r2SCAN+D3(BJ)-ATM gives a neutral O vacancy (site 4 of 4) in ZnV2O4 (R3m) (28-atom cell) a total spin moment per cell of 16 μ_B and a highest spin magnetic moment among all atomic sites of 1.663 μ_B.
PBEsol predicts that a neutral Ag-site vacancy in NaAgV2O4F4 (P2/c, no. 13) (48-atom cell) has a total spin moment per cell of 1 μ_B and a highest spin magnetic moment among all atomic sites of 0.196 μ_B.
HSE06 predicts that a Sn dopant on an Ir site in KPbIrH6 (P3m1, no. 156) (12.5% Sn) (remark: doubtful) has a total spin moment per cell of 0.500 μ_B and a highest spin magnetic moment among all atomic sites of 0.067 μ_B.
r2SCAN+rVV10 predicts that a neutral Ga-site vacancy (site 2 of 4) in Ga4Se3S (Pmc21, no. 26) (32-atom cell) (remark: doubtful: the moment doesn't fit the electron count, so bands are partly filled on this k-mesh) has a total spin moment per cell of 0.703 μ_B and a highest spin magnetic moment among all atomic sites of 0.166 μ_B.
HSE06 gives an Au dopant on a Be site in zincblende beryllium selenide (F-43m, no. 216) (1 in 27) (remark: doubtful) a total spin moment per cell of 1 μ_B.
PBEsol predicts that neutral interstitial Cs in CsCaN3O6 (R3, no. 146) (44-atom cell) has a total spin moment per cell of 1 μ_B and a highest spin magnetic moment among all atomic sites of 0.055 μ_B.
PBEsol+U gives a Ru dopant on an In site in indium orthovanadate-V (1 in 8) a total spin moment per cell of 1.001 μ_B and a highest spin magnetic moment among all atomic sites of 0.748 μ_B.
r2SCAN+rVV10 gives an Al dopant on a Mn site in Ruddlesden–Popper Ca3Mn2O7 (Cmc21, no. 36) (25% Al) (remark: not the ground state) a total spin moment per cell of 8 μ_B and a highest spin magnetic moment among all atomic sites of 2.549 μ_B.
PBEsol predicts that a Cr dopant on a Sc site in hexagonal delafossite ScCuO2 (12.5% Cr) has a total spin moment per cell of 3 μ_B and a highest spin magnetic moment among all atomic sites of 2.787 μ_B.
PBEsol gives a Cr dopant on a Lu site in M-type lutetium orthotantalate (C2/c, no. 15) (1 in 4) a total spin moment per cell of 3 μ_B and a highest spin magnetic moment among all atomic sites of 2.488 μ_B.
LDA predicts that a Bi dopant on a Ge site in zinc orthogermanate (Zn2GeO4) (I41/amd, no. 141) (1 in 4) (remark: doubtful) has a total spin moment per cell of 0.200 μ_B and a highest spin magnetic moment among all atomic sites of 0.035 μ_B.
r2SCAN gives Ta substituting for Hf in HfZrO4 (I41md) (1 in 4) a total spin moment per cell of 1 μ_B and a highest spin magnetic moment among all atomic sites of 0.465 μ_B.